RPBE//r2SCAN+rVV10 run on α-quartz SiO2(0001) with 9.7 F per nm², etch step (*O)2SiF2 + COF2(g) → (*O)SiF3 + *OCOF (COF2 breaking the Si-O back bond), 1.44 nm² cell (remark: not checked against measurements) finished: adsorption energy ΔE_ads of the unreacted species (more negative = more strongly bound) = 0.11 eV, ΔE (separated reactants → product) = 1.49 eV, reaction energy from separated reactants to product at the most favorable site found = 1.45 eV
rev-vdW-DF2//r2SCAN+rVV10 run on Si0.5Ge0.5(100)-(2×1), with one Cl on each dimer atom, etch step Cl2(g) → Cl (held as an anion, near the surface but with no covalent bond to it) + Cl (on the site's own Si and its neighbour Ge), with the surface's Si-Ge parted (the first reaction of Cl2 near the Si-Si back bond of (*Ge)(*GeCl)(*Si)SiCl), 1.22 nm² cell (remark: not checked against measurements; one random arrangement of the alloy) finished: adsorption energy E_ads prior to reaction, with negative values for exothermic adsorption = -0.19 eV, ΔE_rxn (separated reactants → product) = -0.27 eV
HSE06-D3(BJ)//r2SCAN+rVV10 run on β-Si3N4(0001) with 6.0 NH2 and 6.0 NH per nm², reaction N-H* + AlMe2(OiPr) → N-AlMe2* + iPrOH (first ligand exchange), 1.50 nm² cell (remark: not checked against measurements) finished: binding energy of the reactant to the surface (negative if bound) = -1.89 eV, energy of the separated products relative to the separated reactants = 0.08 eV, energy of the separated products relative to the separated reactants for the best site identified = -0.35 eV, reaction energy ΔE_r before product desorption, referenced to the separated reactants = -1.11 eV, desorption energy of the gaseous byproduct = 1.19 eV
HSE06-D3(BJ)//r2SCAN+rVV10 run on (2×1)-reconstructed Si(100) with OH/H-capped dimers (one of each per dimer), every OH on the same side of the row, etch step (*Si)2(*SiH)Si(OH) + H2O(g) → (*Si)(*SiH)Si(OH)2 + *SiH (H2O breaking the Si-Si back bond), cell area 1.18 nm² (remark: not checked against measurements) finished: adsorption energy E_ads prior to reaction, with negative values for exothermic adsorption = -0.66 eV, ΔE_rxn (separated reactants → product) = -0.40 eV
HSE06-D3(BJ)//r2SCAN+rVV10 run on Ge(100)-(2×1), with one Cl on each dimer atom, etch step (*Ge)2(*GeCl)GeCl + Br2(g) → (*Ge)2GeBrCl + *GeBrCl (Br2 breaking the Ge-Ge dimer bond), 1.28 nm² cell (remark: not checked against measurements) finished: adsorption energy ΔE_ads of the unreacted species (more negative = more strongly bound) = -0.26 eV, ΔE (separated reactants → product) = -0.98 eV
ωB97M-V//r2SCAN+rVV10 run on hydroxylated monoclinic HfO₂(-111) with 2.3×10¹⁴ cm⁻² terminal and 2.3×10¹⁴ cm⁻² bridging OH groups, reaction O-H* + AlEt3 → O-AlEt2* + C2H6 (first ligand exchange), surface supercell of 1.31 nm² (remark: not checked against measurements) finished: E_ads of the unreacted molecule (negative = bound) = -2.17 eV, ΔE_rxn from the separated reactants to the separated products, at the most favourable site found = -3.65 eV